At the PBEsol on rescaled r2SCAN geometries level, a suspended (0001)-oriented film, 1.73 nm in thickness, of Os in P63/mmc, no. 194 (8 atomic layers) shows a density of states at the Fermi level of 0.785 states/(eV atom).
At the transition-state theory on rev-vdW-DF2//r2SCAN+rVV10 level, the reaction HexSH → C6H13S* + H* (by S-H scission; HexSH = hexanethiol) on amorphous HfO2 with 6.7 OH per nm² (1.19 nm² cell, gas at 10 Pa) (remark: this method missed its lab check on sticking probabilities; one patch of a glass that a learned potential made; other bonds change too; with estimated vibrations) shows a log10 of the rate constant of the reaction from the adsorbed state in s⁻¹ (250 °C) of 9.3.